Computed values

Task: estimate the HSE06 result for Ni5Al3 (Cmmm) (r2SCAN structure, axes c < a < b).
Answer: Sharvin conductance per unit area through the (001) plane 0.595 ×10¹⁵ S/m², Sharvin conductance per unit area through the (100) plane 0.681 ×10¹⁵ S/m², Sharvin conductance per unit area through the (010) plane 0.445 ×10¹⁵ S/m², Sharvin conductance per unit area through the (110) plane 0.591 ×10¹⁵ S/m², Sharvin conductance per unit area through the (101) plane 0.607 ×10¹⁵ S/m² and Sharvin conductance per unit area through the (011) plane 0.581 ×10¹⁵ S/m²

Task: estimate the LAK on r2SCAN geometries result for a Ga atom (bonded to 4 O; 3.47 Å from the defect) at an O vacancy (charge +2; the missing O was bonded to 2 In and 1 Ga; nearest metals Ga at 1.9 Å, In at 2.4 Å, In at 2.6 Å, Ga at 3.5 Å and Ga at 3.5 Å) in a-InGaZnO4 (cooling rate 270 K/ps) (remark: such values missed their lab check; a learned potential made the glass; the sign means little, as η is near 1).
Answer: ⁷¹Ga quadrupole coupling constant (C_Q) 16.4 MHz

Q: What does r2SCAN+rVV10 give for antipolar Pbca HfO2 with a cation-site Si fraction of 6.25% and an uncompensated O-site vacancy fraction of 3.12% (stress-free, Hf30Si2O62 SQS supercell, one configuration)?
A: The mean Bader charge on Si atoms is 2.05 e, the mean Bader charge on Hf atoms is 2.71 e and the mean Bader charge on O atoms is -1.38 e.

Task: estimate the optB88-vdW on rev-vdW-DF2 geometries result for an ordered monolayer of the alkene C6H12 (Ge-H* + R-CH=CH2 → Ge-CH2CH2R*, R = butyl) on (2×1) phase of H on Ge(100) with all dimers doubly occupied (one H per dimer atom) (molecular coverage 3.13 nm⁻², 1 per periodic cell) (remark: this kind of calculation missed its lab check; such changes were mostly too negative).
Answer: coating-induced vacuum level shift without band bending -0.66 eV

Q: What does transition-state theory on HSE06-D3(BJ)//r2SCAN+rVV10 give for MoO2Cl2 adsorbed on a full inhibitor layer of butylphosphonic acid (bound by BuPO3H2 + OH* → PC4H10O3* + H2O; 0.7 per nm²) on model SiOCH: methylated a-SiO2, 2.8 Si-CH3 nm⁻², 1.4 OH nm⁻² (A = 1.45 nm² per cell) (remark: not checked against measurements; one patch of a glass that a learned potential made; the slab may have a lower form; with estimated vibrations)?
A: The molecular desorption activation energy from the local Arrhenius slope at 400 °C is 0.95 eV, the lg(k_des/s⁻¹), molecular desorption, T = 250 °C is 8.1, the lg(k_des/s⁻¹), molecular desorption, T = 400 °C is 10.2 and the lg(k_des/s⁻¹), molecular desorption, T = 550 °C is 11.5.

Q: What does r2SCAN give for Mg2Ru5B4 (Pbam) (r2SCAN structure, axes c < a < b)?
A: The Sharvin conductance per unit area through the (001) plane is 0.553 ×10¹⁵ S/m², the Sharvin conductance per unit area through the (100) plane is 0.268 ×10¹⁵ S/m², the Sharvin conductance per unit area through the (010) plane is 0.408 ×10¹⁵ S/m², the Sharvin conductance per unit area through the (110) plane is 0.347 ×10¹⁵ S/m², the Sharvin conductance per unit area through the (101) plane is 0.536 ×10¹⁵ S/m² and the Sharvin conductance per unit area through the (011) plane is 0.546 ×10¹⁵ S/m².

Task: estimate the HSE06 result for the (F_O + C_O) complex in baddeleyite-type HfO2 (global-minimum configuration found for each charge state) (remark: its two charges lie on unlike sites or axes; not checked against measurements).
Answer: (2+/-) thermodynamic transition level above the valence band edge 2.74 eV, dε(+2/-1)/dP, referenced to the VBM 9 meV/GPa and pressure derivative of the (+2/-1) level depth below the conduction-band minimum -9 meV/GPa

Q: What does r2SCAN-D4//PBE0-D3(BJ) give for the gas-phase reaction BH2(iBu) → BH + isobutane (remark: not checked against measurements; the program warned about an electronic state)?
A: The ΔH_298K for the reaction is 374.5 kJ mol⁻¹.